Calculated properties

[r2SCAN] Co4CdInGe4 (C2/m): mass per unit volume = 8.362 g cm⁻³, mean NN distance = 2.368 Å, unit-cell parameter a = 11.92 Å, b = 4.307 Å, lattice constant c = 7.478 Å, β (conventional cell) = 128.8 deg
[r2SCAN] Mg2PbGeN4 (Pmn21): mass per unit volume = 6.003 g cm⁻³, mean NN distance = 1.955 Å, unit-cell parameter a = 6.663 Å, b = 5.884 Å, lattice constant c = 5.425 Å, average distance from the Pb site to its 4 nearest neighbors = 2.197 Å